gas-phase dissociative electron attachment e⁻ + MgCpBr → MgCp + Br⁻ by ωB97M-V//ωB97X-D3(BJ) (remark: not checked against measurements) → thermochemical threshold Eth(0 K) 1.07 eV
dissociative electron ionisation of an isolated ReO₂H molecule into Re(O)H⁺, atomic oxygen and 2 outgoing electrons by B2GP-PLYP-D3(BJ)//ωB97X-D3(BJ) (remark: not checked against measurements; a ground state's spin is unsure) → thermochemical threshold Eth(0 K) 15.32 eV
electron-induced heterolytic dissociation Ni(CO)₂(PH₃) → Ni(CO)₂⁻ + PH₃⁺ in the gas phase by r²SCAN-D4//ωB97X-D3(BJ) (remark: not checked against measurements; the double hybrid and the other functionals disagree) → thermochemical threshold Eth(0 K) 10.23 eV
gas-phase dissociative ionization e⁻ + MoCpBr → MoBr + Cp⁺ + 2 e⁻ by B2GP-PLYP-D3(BJ)//ωB97X-D3(BJ) (remark: not checked against measurements) → thermochemical threshold Eth(0 K) 12.26 eV
Ga⁺ + AsH₃ + 2e⁻ product channel in the electron ionization of gas-phase Ga(AsH₃) by CCSD(T)//ωB97X-D3(BJ) (remark: not checked against measurements) → thermochemical threshold Eth(0 K) 6.07 eV
gas-phase ion-pair formation e⁻ + SnCp(OH) → Sn(OH)⁺ + Cp⁻ + e⁻ by ωB97M-V//ωB97X-D3(BJ) (remark: not checked against measurements) → thermochemical threshold Eth(0 K) 7.54 eV
Fe(OH) + O⁻ channel of DEA to gaseous FeO(OH) by r²SCAN-D4//ωB97X-D3(BJ) (remark: not checked against measurements; a ground state's spin is unsure) → thermochemical threshold Eth(0 K) 3.50 eV
fragmentation of an isolated GeH₂(AsH₃) molecule into GeH₂⁻ and AsH₃ upon electron attachment by CCSD(T)//ωB97X-D3(BJ) (remark: not checked against measurements) → thermochemical threshold Eth(0 K) -0.43 eV
polar dissociation of an isolated TiCl₃(NH₃) molecule to TiCl₂(NH₃)⁺ and Cl⁻ by electron impact by PBE0-D3(BJ)//ωB97X-D3(BJ) (remark: not checked against measurements) → thermochemical threshold Eth(0 K) 7.72 eV
the gas-phase dissociative electron attachment e⁻ + FeI2(CO)2 → FeI(CO)2⁻ + I by ωB97M-V//ωB97X-D3(BJ) (remark: not checked against measurements; a ground state's spin is unsure; spin-contaminated) → thermochemical threshold Eth(0 K) 0.10 eV
gas-phase dissociative electron attachment e⁻ + Hf(SiH3)(OMe)3 → Hf(SiH3)(OMe)2 + OCH3⁻ by B2GP-PLYP-D3(BJ)//ωB97X-D3(BJ) (remark: not checked against measurements) → thermochemical threshold Eth(0 K) 4.04 eV
dissociative electron ionisation of an isolated MgBr(OH) molecule into Mg(OH)⁺, atomic bromine and 2 outgoing electrons by ωB97M-V//ωB97X-D3(BJ) (remark: not checked against measurements) → thermochemical threshold Eth(0 K) 11.51 eV